Calculated properties

barium molybdenum tungsten oxide (Ba$_{6}$MoW$_{3}$O$_{18}$) in R3, no. 146 was studied in DFT-LDA, where its calculated energy gap equals 2.9 eV.